gas-phase abstraction pathway from SiH2Cl2 + O to SiHCl2 + OH; PW6B95-D3(BJ)//ωB97X-D3(BJ) (remark: the same calculation in ωB97M-V missed its lab check on activation energies); Δ‡H at 298 K (triplet PES, referenced to separated reactants) -7.7 kJ mol⁻¹
gas-phase reaction GaH2(tBu) → GaH + isobutane; r2SCAN-D4//ωB97M-V (remark: not checked against measurements); single-step barrier height in enthalpy at 298 K 195.5 kJ mol⁻¹
gas-phase reaction BiEt3 + H2O → BiEt2(OH) + C2H6; ωB97M(2)//PBE0-D3(BJ) (remark: not checked against measurements; the barrier from the reactants' complex may be much higher); enthalpy of activation, ΔH‡, at T = 298 K for a single step, with separated reactants as the zero of enthalpy 164.0 kJ mol⁻¹
the gas-phase reaction SiF3(StBu) → SiF3(SH) + Me2C=CH2; ωB97M(2)//PBE0-D3(BJ) (remark: not checked against measurements); single-step barrier height in enthalpy at 298 K 193.7 kJ mol⁻¹
gas-phase reaction ZrI4 + NH3 → ZrI3(NH2) + HI; ωB97M(2)//PBE0-D3(BJ) (remark: not checked against measurements; the barrier from the reactants' complex may be much higher); enthalpy of activation, ΔH‡, at T = 298 K for a single step, with separated reactants as the zero of enthalpy 83.9 kJ mol⁻¹
gas-phase reaction MoOF4 + Si(NH2)(OSiH3)3 → MoO(NH2)F3 + SiF(OSiH3)3, second reactant: a molecular model of an amino group on oxide; surface modeled: silicon oxynitride; r2SCAN-D4//ωB97X-D3(BJ) (remark: not checked against measurements); enthalpic barrier at 298 K from infinitely separated reactants along the singlet reaction path -12.0 kJ mol⁻¹
gas-phase reaction GaI3 + NH3 → GaI2(NH2) + HI; r2SCAN-D4//ωB97M-V (remark: not checked against measurements; the saddle lies below the separated products; the barrier from the reactants' complex may be much higher); enthalpy of activation, ΔH‡, at T = 298 K for a single step, with separated reactants as the zero of enthalpy 55.9 kJ mol⁻¹
the gas-phase reaction CH3F → CHF + H2; r2SCAN-D4//ωB97M-V (remark: the same calculation in ωB97M-V missed its lab check on main-group barriers); activation enthalpy of an individual reaction step at 298 K 395.8 kJ mol⁻¹
metathesis reaction WF6 + Al(CH3)3 → W(CH3)F5 + Al(CH3)2F in the gas phase; r2SCAN-D4//ωB97X-D3(BJ) (remark: not checked against measurements); enthalpic barrier at 298 K from infinitely separated reactants along the singlet reaction path 7.3 kJ mol⁻¹
gas-phase reaction HfCl3(OMe) → HfHCl3 + HCHO; PBE0-D3(BJ) (remark: not checked against measurements; the saddle lies below the separated products); single-step barrier height in enthalpy at 298 K 259.0 kJ mol⁻¹; activation entropy ΔS‡ at T = 298 K and p = 1 bar for a single step 3 J/(mol K)
the gas-phase reaction Al(dmap)(CH3)2 → Al(CH3N(CH3)CHCH(CH3)O)(CH3) + CH4, dmap: 1-dimethylamino-2-propoxide; optB88-vdW//PBE0-D3(BJ) (remark: the same calculation in ωB97M-V missed its lab check on main-group barriers); activation enthalpy of an individual reaction step at 298 K 240.4 kJ mol⁻¹
gas-phase reaction CdH2 → Cd + H2; ωB97M-V (remark: not checked against measurements; spin-contaminated); single-step barrier height in enthalpy at 298 K 312.7 kJ mol⁻¹; Δ‡G (one step, 298 K, 1 bar) 306 kJ mol⁻¹; Δ‡G (one step, 500 K, 1 bar) 301 kJ mol⁻¹; Δ‡G (one step, 700 K, 1 bar) 296 kJ mol⁻¹; activation entropy ΔS‡ at T = 298 K and p = 1 bar for a single step 24 J/(mol K)